crystal	case	theory	Bader charge of Cs [e]	shortest Cs–Se distance d_min [Å]
Cs adatom on free-standing O-doped 1H-MoSe2 monolayer (one upper-face Se replaced by O)	landing site for approach from below	r2SCAN+rVV10	0.89	3.49